Simulation summary

Ni0.938Zn0.062O (Fm-3m), random alloy by HSE => calculated band gap 4.24 eV